Computed values

Crystal & Space group & Case & Functional & Result \\
\hline
t-ZrO$_2$ & - & zirconium-site platinum & DD-RSH-CAM & shortest Pt–O bond length, q = -4 1.96 Å; displacement of Pt from the lattice site in charge state -4 1.26 Å \\
monoclinic Ga$_2$O$_3$ & - & platinum interstitial & HSE06 hybrid DFT & shortest Pt–O bond length, q = +4 1.97 Å; shortest Pt–O bond length, q = +2 1.96 Å; shortest Pt–O bond length, q = 0 1.96 Å \\
rutile (TiO$_2$) & - & platinum interstitial & r2SCAN meta-GGA & shortest Pt–O bond length, q = +4 1.97 Å; shortest Pt–O bond length, q = +2 1.97 Å \\
MgO & Fm$\bar{3}$m & platinum interstitial & r2SCAN meta-GGA & shortest Pt–O bond length, q = +2 1.94 Å; shortest Pt–O bond length, q = +1 1.97 Å; shortest Pt–O bond length, q = 0 1.96 Å \\